Relaxed structures from a DFT study of the As vacancy at the Ga core of the Frank partial of vacancy type in GaAs (F-43m)

They can include metastable forms and reference structures, such as a clean host or a free molecule. Learned potentials proposed many of the starting structures, and made any amorphous part.

The defect in the dipole's cell (As307Ga308), relaxed in r2SCAN:
615
Lattice="21.3215 -21.2769 -1.8854 20.0624 21.2769 1.9412 0 0 16.0337" pbc="T T T"
Ga 26.276 -11.023 0.031
As 26.264 -8.563 0.04
Ga 28.501 -7.572 0.022
As 32.998 -7.314 -0.032
Ga 7.859 -6.649 0.044
Ga 35.251 -6.183 0.028
As 7.909 -4.176 0.031
As 35.303 -3.666 0.012
Ga 10.27 -3.618 -0.032
Ga 3.358 -2.956 0.03
As 3.508 -0.469 0.043
As 19.12 -18.333 0.096
Ga 21.502 -17.572 0.097
As 21.584 -15.108 0.074
Ga 23.939 -14.327 0.061
Ga 16.933 -14.11 0.078
As 23.96 -11.864 0.051
As 16.986 -11.641 0.071
Ga 19.332 -10.947 0.066
Ga 12.42 -10.41 0.079
As 19.361 -8.495 0.064
As 12.433 -7.953 0.09
Ga 21.684 -7.746 0.055
Ga 14.8 -7.387 0.06
As 21.694 -5.301 0.055
As 28.428 -5.141 0.077
As 14.832 -4.953 0.062
Ga 23.993 -4.516 0.05
Ga 17.178 -4.318 0.066
Ga 30.619 -4.127 0.056
Ga 37.659 -2.834 0.064
As 24.152 -2.091 0.055
As 17.236 -1.898 0.086
Ga 26.471 -1.256 0.079
Ga 19.556 -1.168 0.059
Ga 12.691 -0.583 0.094
As 37.759 -0.338 0.053
Ga 14.944 2.139 0.214
As 12.59 1.751 0.867
Ga 9.464 7.611 1.776
Ga 31.86 0.844 1.929
As 7.359 6.205 1.934
As 14.084 7.692 1.919
As 9.521 10.08 1.863
As 16.3 11.049 1.946
Ga 11.65 11.444 1.88
Ga 27.457 -14.276 2.032
As 27.467 -11.772 2.039
Ga 29.675 -10.595 2.008
As 29.747 -8.129 2.03
Ga 31.875 -6.732 2.043
As 4.507 -3.841 2.031
Ga 6.893 -3.167 2.034
Ga 34.104 -2.895 2.023
Ga 22.983 -1.255 2.037
As 7.177 -0.65 2.023
As 34.12 -0.3 2.023
Ga 4.821 0.323 2.021
As 22.993 1.174 2.041
Ga 25.318 1.923 2.029
As 4.972 2.827 2.01
As 32.142 3.381 1.986
Ga 7.375 3.622 2.015
Ga 34.52 4.007 2.023
As 25.312 4.335 2.017
As 18.533 4.533 2.04
Ga 27.672 4.865 1.995
Ga 20.827 5.303 2.019
As 34.636 6.5 2.015
As 27.73 7.312 1.995
As 20.844 7.743 1.988
Ga 30.101 7.847 2.012
Ga 23.163 8.469 1.989
Ga 16.335 8.608 1.96
As 30.116 10.307 2.002
As 23.186 10.914 1.978
Ga 25.529 11.582 1.983
Ga 18.61 11.878 1.962
As 25.56 14.036 1.975
As 18.634 14.333 1.952
Ga 20.976 15.107 1.965
As 21.051 17.568 1.959
As 22.688 -18.402 2.104
Ga 17.937 -17.49 2.094
As 25.118 -15.139 2.067
As 18.055 -15.012 2.081
Ga 20.416 -14.277 2.077
As 20.464 -11.814 2.069
As 13.531 -11.35 2.071
Ga 22.798 -11.044 2.058
Ga 15.883 -10.723 2.074
As 22.813 -8.589 2.058
As 15.903 -8.27 2.074
Ga 25.118 -7.766 2.051
As 8.95 -7.579 2.056
Ga 18.25 -7.62 2.068
Ga 11.297 -6.967 2.064
As 25.1 -5.322 2.06
As 18.272 -5.183 2.071
As 11.313 -4.482 2.069
Ga 20.587 -4.448 2.058
Ga 27.337 -4.364 2.117
As 31.878 -4.189 2.104
Ga 13.719 -4.107 2.066
As 20.669 -2.013 2.057
As 27.638 -1.968 2.146
As 13.69 -1.71 2.073
Ga 16.066 -1.061 2.074
Ga 38.978 0.464 2.056
As 16.246 1.332 2.089
Ga 18.518 2.102 2.055
Ga 13.986 5.296 2.124
As 11.561 4.779 2.535
As 12.736 1.516 3.385
As 10.841 6.923 3.654
Ga 29.466 -1.692 3.935
Ga 12.88 8.339 3.888
As 12.862 10.782 3.894
Ga 15.118 11.81 3.941
As 15.126 14.286 3.92
Ga 17.458 15.144 3.95
Ga 26.263 -11.035 4.045
As 26.263 -8.579 4.05
As 12.431 -7.947 4.045
Ga 28.497 -7.586 4.036
As 33.066 -7.431 4.036
As 35.288 -3.718 4.045
Ga 3.36 -2.962 4.029
Ga 19.528 -1.159 4.044
As 3.513 -0.475 4.001
Ga 1.177 0.4 3.998
As 30.543 0.462 4.005
Ga 35.37 0.516 4.038
Ga 21.857 2.017 4.041
Ga 15.033 2.134 4.025
As 8.554 2.624 4.043
As 35.618 3.044 4.031
Ga 3.753 3.659 3.996
As 28.729 4.069 4.042
Ga 31.121 4.409 4.016
As 21.913 4.452 4.032
Ga 24.227 5.178 4.032
Ga 17.43 5.361 4.043
As 31.205 6.886 4.009
Ga 33.561 7.462 4.02
As 24.271 7.61 3.996
As 17.434 7.795 3.984
Ga 26.617 8.242 3.978
Ga 19.735 8.59 3.994
As 26.64 10.683 3.983
As 19.745 11.039 3.973
Ga 29.012 11.234 4.003
Ga 22.075 11.792 3.98
As 22.118 14.25 3.971
Ga 24.473 14.959 3.981
As 17.52 17.61 3.952
Ga 19.885 18.404 3.961
As 19.991 20.882 3.952
As 19.11 -18.341 4.102
Ga 21.495 -17.58 4.106
As 21.576 -15.117 4.084
Ga 23.932 -14.338 4.074
Ga 16.931 -14.115 4.083
As 23.95 -11.874 4.063
As 16.983 -11.648 4.075
Ga 19.328 -10.954 4.073
Ga 12.423 -10.405 4.06
As 19.353 -8.504 4.071
Ga 21.674 -7.758 4.063
Ga 14.795 -7.373 4.084
Ga 7.852 -6.643 4.059
Ga 35.276 -6.237 4.051
As 21.669 -5.317 4.067
As 28.489 -5.198 4.062
As 14.817 -4.934 4.093
Ga 23.963 -4.539 4.062
Ga 17.166 -4.318 4.074
As 7.896 -4.168 4.063
Ga 30.518 -3.84 4.1
Ga 37.649 -2.841 4.062
As 24.014 -2.112 4.079
As 17.216 -1.897 4.061
Ga 26.285 -1.286 4.057
Ga 12.698 -0.772 4.134
As 37.725 -0.345 4.052
Ga 8.249 0.118 4.147
As 26.376 1.108 4.058
As 19.55 1.272 4.087
As 15.163 4.53 4.084
Ga 10.261 -3.641 4.176
Ga 11.024 3.117 4.248
As 10.347 -1.221 4.815
Ga 28.607 1.768 4.793
Ga 9.554 7.35 5.782
As 9.593 9.9 5.823
As 7.348 6.159 5.898
As 13.977 7.571 5.927
Ga 11.674 11.347 5.917
Ga 27.492 -14.303 6.045
As 27.483 -11.798 6.034
Ga 29.712 -10.661 5.955
As 29.77 -8.189 6.002
Ga 31.879 -6.761 6.037
Ga 27.38 -4.359 6.044
As 31.9 -4.253 6.049
As 4.473 -3.857 6.041
As 27.705 -1.94 6.045
As 34.137 -0.337 6.049
Ga 4.673 0.342 6.029
Ga 31.921 0.831 6.039
As 22.924 1.172 6.05
Ga 25.214 1.902 6.036
As 4.957 2.827 5.999
As 32.15 3.373 6.029
Ga 7.378 3.61 6.017
Ga 34.519 4.002 6.034
As 25.333 4.331 6.026
Ga 27.671 5.024 6.023
Ga 20.811 5.292 6.041
As 34.638 6.494 6.026
As 27.71 7.426 6.01
As 20.854 7.735 5.998
Ga 30.109 7.836 6.014
Ga 16.243 8.541 5.975
Ga 23.171 8.471 6.001
As 30.124 10.302 6.006
As 23.185 10.914 5.988
As 16.269 11.004 5.953
Ga 25.533 11.564 5.995
Ga 18.586 11.852 5.971
As 25.559 14.023 5.989
As 18.619 14.314 5.958
Ga 20.966 15.096 5.97
As 21.052 17.559 5.964
As 22.699 -18.401 6.112
Ga 17.935 -17.49 6.101
As 25.136 -15.142 6.074
As 18.053 -15.011 6.089
Ga 20.412 -14.276 6.086
As 20.463 -11.813 6.077
As 13.518 -11.332 6.077
Ga 22.797 -11.041 6.066
Ga 15.879 -10.739 6.079
As 22.818 -8.584 6.064
As 15.898 -8.292 6.077
Ga 25.125 -7.755 6.05
As 8.964 -7.586 6.059
Ga 18.241 -7.63 6.075
Ga 11.347 -7.096 6.076
As 25.123 -5.309 6.054
As 18.253 -5.195 6.078
As 11.399 -4.666 6.083
Ga 20.563 -4.457 6.066
Ga 13.732 -4.004 6.1
Ga 6.835 -3.168 6.064
Ga 34.087 -2.932 6.054
As 20.587 -2.023 6.068
As 13.843 -1.558 6.142
Ga 22.883 -1.254 6.054
Ga 16.19 -1.017 6.089
As 6.927 -0.634 6.083
Ga 38.971 0.455 6.059
As 16.044 1.388 6.135
Ga 18.382 2.119 6.08
As 18.503 4.546 6.07
Ga 13.889 5.117 6.066
As 12.105 3.469 6.381
As 10.377 -1.187 7.344
Ga 28.608 1.769 7.276
As 10.699 6.893 7.843
Ga 12.82 8.239 7.935
As 12.86 10.702 7.934
Ga 26.277 -11.035 8.041
As 26.273 -8.581 8.044
Ga 28.522 -7.618 8.012
As 28.502 -5.22 8.012
Ga 23.96 -4.536 8.044
As 7.91 -4.177 8.048
Ga 30.519 -3.844 8
Ga 10.271 -3.618 7.985
Ga 3.359 -2.958 8.045
As 24.012 -2.109 8.029
Ga 26.282 -1.281 8.023
Ga 8.334 0.213 7.963
Ga 1.175 0.401 8.032
As 26.377 1.113 8.017
As 8.588 2.833 8.045
As 35.618 3.041 8.039
Ga 3.772 3.658 8.003
As 28.728 4.075 8.009
Ga 31.122 4.409 8.038
As 21.921 4.45 8.044
Ga 24.233 5.177 8.021
As 31.204 6.887 8.024
Ga 33.557 7.474 8.023
As 24.269 7.609 8.014
As 17.436 7.798 7.98
Ga 26.616 8.239 8.038
Ga 19.737 8.588 7.991
As 26.637 10.679 8.013
As 19.741 11.036 7.979
Ga 29.007 11.23 8.005
Ga 15.105 11.78 7.955
Ga 22.07 11.787 7.989
As 22.106 14.243 7.98
As 15.135 14.263 7.95
Ga 24.457 14.947 7.987
Ga 17.461 15.137 7.962
As 17.512 17.607 7.955
Ga 19.886 18.406 7.964
As 20.007 20.884 7.955
As 19.12 -18.334 8.103
Ga 21.501 -17.574 8.107
As 21.583 -15.111 8.087
Ga 23.938 -14.332 8.074
Ga 16.931 -14.113 8.093
As 23.959 -11.87 8.065
As 16.982 -11.645 8.087
Ga 19.328 -10.953 8.081
Ga 12.42 -10.413 8.093
As 19.351 -8.503 8.078
As 12.43 -7.955 8.106
Ga 21.672 -7.756 8.065
Ga 14.797 -7.39 8.077
As 33.06 -7.419 8.052
Ga 7.859 -6.649 8.059
Ga 35.275 -6.236 8.071
As 21.666 -5.314 8.065
As 14.826 -4.956 8.08
Ga 17.17 -4.32 8.087
As 35.287 -3.718 8.071
Ga 37.65 -2.842 8.072
As 17.216 -1.899 8.113
Ga 29.464 -1.694 8.138
Ga 19.529 -1.164 8.097
Ga 12.694 -0.587 8.114
As 3.508 -0.471 8.057
As 37.727 -0.347 8.066
As 30.542 0.461 8.069
Ga 35.372 0.514 8.059
As 19.557 1.267 8.058
Ga 21.862 2.015 8.062
As 15.097 4.554 8.117
Ga 17.382 5.366 8.079
Ga 14.944 2.145 8.234
Ga 10.727 4.383 8.163
As 12.591 1.746 8.889
Ga 9.466 7.592 9.806
Ga 27.338 -4.363 9.948
As 27.638 -1.967 9.929
As 14.076 7.7 9.949
As 9.525 10.052 9.897
Ga 11.672 11.369 9.933
Ga 29.673 -10.594 10.034
As 29.745 -8.127 10.047
Ga 25.119 -7.764 10.042
As 25.101 -5.32 10.041
As 31.879 -4.188 10.002
As 4.507 -3.839 10.048
As 7.177 -0.651 10.04
Ga 4.82 0.321 10.036
Ga 25.32 1.923 10.048
As 4.971 2.825 10.026
Ga 7.375 3.617 10.033
Ga 34.52 4.004 10.041
As 25.313 4.336 10.041
Ga 20.826 5.304 10.046
As 7.358 6.197 9.955
As 34.635 6.498 10.027
As 27.73 7.312 10.028
As 20.842 7.744 10.01
Ga 30.102 7.845 10.018
Ga 23.161 8.47 10.015
Ga 16.33 8.608 9.981
As 30.115 10.306 10.012
As 23.184 10.915 9.999
As 16.294 11.05 9.972
Ga 25.528 11.582 10.008
Ga 18.607 11.875 9.981
As 25.559 14.035 9.995
As 18.629 14.33 9.974
Ga 20.973 15.105 9.983
As 21.053 17.565 9.972
As 22.687 -18.399 10.118
Ga 17.961 -17.472 10.106
As 25.118 -15.138 10.082
As 18.068 -14.998 10.097
Ga 20.426 -14.268 10.093
Ga 27.456 -14.276 10.05
As 20.469 -11.807 10.084
As 27.466 -11.772 10.055
As 13.536 -11.342 10.087
Ga 22.803 -11.04 10.07
Ga 15.888 -10.717 10.09
As 22.814 -8.585 10.065
As 15.905 -8.265 10.092
As 8.95 -7.578 10.071
Ga 18.252 -7.617 10.085
Ga 11.298 -6.968 10.082
Ga 31.875 -6.733 10.051
As 18.273 -5.18 10.09
As 11.313 -4.482 10.088
Ga 20.588 -4.447 10.078
Ga 13.72 -4.109 10.087
Ga 6.893 -3.168 10.05
Ga 34.105 -2.896 10.088
As 20.669 -2.012 10.084
As 13.691 -1.712 10.098
Ga 22.982 -1.255 10.073
Ga 16.067 -1.059 10.106
As 34.121 -0.301 10.074
Ga 38.978 0.463 10.063
Ga 31.861 0.844 10.143
As 22.994 1.175 10.063
As 16.245 1.335 10.111
Ga 18.518 2.103 10.084
As 32.142 3.38 10.072
As 18.531 4.535 10.062
Ga 27.673 4.864 10.057
Ga 13.986 5.302 10.148
As 11.563 4.774 10.559
As 12.736 1.514 11.406
As 10.843 6.917 11.685
Ga 12.88 8.334 11.935
Ga 28.476 -7.535 12.027
As 28.417 -5.112 12
Ga 3.358 -2.959 12.044
Ga 26.473 -1.265 12.006
As 3.513 -0.473 12.016
Ga 1.178 0.403 12.01
Ga 15.032 2.135 12.046
As 35.65 3.081 12.04
Ga 3.752 3.66 12.011
Ga 31.138 4.474 12.047
As 31.206 6.93 12.027
Ga 33.572 7.473 12.034
As 24.275 7.602 12.018
As 17.432 7.796 12.004
Ga 26.623 8.232 12.013
Ga 19.733 8.592 12.015
As 26.641 10.676 12.007
As 12.863 10.776 11.963
As 19.744 11.041 11.992
Ga 29.01 11.235 12.016
Ga 15.118 11.808 11.976
Ga 22.074 11.794 12
As 15.126 14.285 11.98
As 22.118 14.251 11.989
Ga 24.472 14.961 11.999
Ga 17.458 15.143 11.977
As 17.52 17.609 11.961
Ga 19.885 18.404 11.97
As 19.99 20.881 11.961
As 19.121 -18.329 12.119
Ga 21.503 -17.574 12.123
As 21.583 -15.109 12.101
Ga 23.936 -14.331 12.09
Ga 16.956 -14.087 12.1
As 23.952 -11.865 12.078
As 16.999 -11.625 12.093
Ga 26.264 -11.021 12.056
Ga 19.344 -10.937 12.089
Ga 12.426 -10.402 12.078
As 26.255 -8.559 12.054
As 19.368 -8.488 12.087
As 12.435 -7.944 12.063
Ga 21.69 -7.743 12.074
Ga 14.799 -7.369 12.103
As 33.006 -7.336 12.116
Ga 7.852 -6.644 12.076
Ga 35.253 -6.188 12.094
As 21.699 -5.299 12.077
As 14.823 -4.93 12.113
Ga 23.998 -4.515 12.056
Ga 17.174 -4.315 12.096
As 7.895 -4.168 12.08
Ga 30.624 -4.14 12.052
As 35.303 -3.669 12.103
Ga 37.659 -2.833 12.071
As 24.153 -2.092 12.052
As 17.236 -1.894 12.089
Ga 19.556 -1.162 12.083
As 37.758 -0.337 12.066
Ga 35.432 0.566 12.052
As 26.439 1.118 12.053
As 19.562 1.27 12.111
Ga 21.872 2.01 12.07
As 8.551 2.623 12.063
As 28.776 3.987 12.059
As 21.917 4.446 12.055
As 15.161 4.531 12.105
Ga 24.234 5.167 12.06
Ga 17.428 5.363 12.064
Ga 10.26 -3.642 12.194
Ga 12.696 -0.774 12.154
Ga 8.246 0.118 12.165
As 30.62 0.183 12.221
Ga 11.021 3.112 12.268
As 10.345 -1.221 12.832
Ga 28.707 1.656 12.814
Ga 9.549 7.367 13.808
As 7.346 6.167 13.918
As 9.587 9.928 13.858
Ga 29.685 -10.618 13.971
As 29.72 -8.123 14.02
Ga 31.696 -6.514 14.045
Ga 30.111 -1.656 14.049
Ga 4.67 0.345 14.047
As 4.954 2.83 14.016
As 32.205 3.504 14.046
Ga 7.375 3.614 14.035
As 25.355 4.302 14.042
Ga 27.708 4.949 14.04
As 34.666 6.535 14.044
As 27.722 7.371 14.027
As 13.984 7.563 13.959
As 20.856 7.735 14.014
Ga 30.103 7.86 14.032
Ga 16.246 8.541 13.997
Ga 23.172 8.468 14.018
As 30.121 10.318 14.024
As 23.187 10.913 14.005
As 16.275 11.004 13.98
Ga 11.652 11.414 13.965
Ga 25.533 11.567 14.012
Ga 18.588 11.856 13.991
As 25.559 14.024 14.006
As 18.623 14.318 13.981
Ga 20.968 15.1 13.988
As 21.05 17.563 13.978
As 22.699 -18.398 14.132
Ga 17.959 -17.47 14.124
As 25.135 -15.137 14.092
As 18.066 -14.995 14.108
Ga 20.422 -14.266 14.104
Ga 27.488 -14.292 14.063
As 20.469 -11.804 14.095
As 27.472 -11.781 14.052
As 13.527 -11.319 14.096
Ga 22.801 -11.036 14.084
Ga 15.888 -10.727 14.098
As 22.817 -8.58 14.082
As 15.91 -8.281 14.095
Ga 25.121 -7.76 14.067
As 8.964 -7.585 14.078
Ga 18.254 -7.619 14.093
Ga 11.347 -7.096 14.094
As 25.11 -5.316 14.071
As 18.277 -5.184 14.095
As 11.4 -4.666 14.101
Ga 20.593 -4.45 14.083
Ga 27.359 -4.388 14.063
Ga 13.733 -4.003 14.118
As 4.47 -3.854 14.058
Ga 31.833 -3.683 14.073
Ga 6.833 -3.168 14.081
Ga 34.075 -2.744 14.069
As 20.681 -2.019 14.085
As 27.628 -1.988 14.061
Ga 23.015 -1.273 14.071
Ga 16.192 -1.019 14.105
As 6.925 -0.634 14.1
As 34.232 -0.195 14.065
Ga 38.993 0.467 14.076
Ga 32.034 1.021 14.057
As 22.966 1.156 14.066
Ga 25.266 1.866 14.053
Ga 18.386 2.117 14.096
Ga 34.576 4.054 14.052
As 18.504 4.545 14.087
Ga 13.889 5.111 14.091
Ga 20.811 5.291 14.058
As 13.845 -1.558 14.16
As 16.048 1.386 14.151
As 12.103 3.464 14.4
Ga 28.708 1.658 15.292
As 10.375 -1.186 15.36
As 30.616 0.183 15.889
As 10.701 6.897 15.858
Ga 8.332 0.214 15.98
Ga 3.772 3.662 16.022
As 28.775 3.994 16.027
Ga 31.138 4.477 16.042
Ga 24.239 5.165 16.026
As 31.206 6.933 16.041
Ga 33.568 7.489 16.044
As 24.273 7.6 16.025
As 17.442 7.795 15.997
Ga 26.621 8.229 16.037
Ga 12.818 8.252 15.952
Ga 19.741 8.589 16.006
As 12.858 10.722 15.95
As 26.639 10.672 16.023
As 19.746 11.037 15.996
Ga 29.005 11.233 16.027
Ga 15.105 11.795 15.973
Ga 22.073 11.79 16.004
As 22.109 14.245 15.996
As 15.131 14.278 15.968
Ga 24.459 14.951 16.003
Ga 17.459 15.148 15.98
As 17.516 17.618 15.972
Ga 19.887 18.408 15.981
As 20.019 20.887 15.973
Ga 1.176 0.405 16.054
Ga 35.433 0.563 16.079
As 26.438 1.125 16.055
As 19.569 1.264 16.066
Ga 21.876 2.007 16.066
As 8.586 2.835 16.061
As 35.65 3.079 16.066
As 21.926 4.443 16.053
As 15.102 4.545 16.133
Ga 17.383 5.365 16.094
Ga 10.724 4.384 16.177
